Within DFT (LDA), polar Pca2₁ ZrO2 containing Y on 6.25% of cation sites together with compensating O-site vacancies on 1.56% of O sites ((001)-oriented film at 0% epitaxial strain, biaxial, one Zr30Y2O63 special quasirandom structure, uniform switching through the t-phase) (remark: the same calculation in r2SCAN+rVV10 missed its lab check; real films switch at far lower fields) is found to have an intrinsic coercive field from the path's steepest slope (forward) of 7.4 MV/cm and an intrinsic coercive field from the path's steepest slope (backward) of 5.4 MV/cm.

Within ωB97X-D3(BJ), the reactant complex of the gas-phase abstraction Ti(N(CH3)2)3Cp + H → Ti(CH3NCH2)(N(CH3)2)2Cp + H2 (doublet state) is found to have an entropy at 298 K and 1 bar relative to the separated reactants of -70.0 J/(mol K), a total Hirshfeld charge on the first reactant's atoms of -0.02 e and a net spin population on the first reactant's atoms of 0.03.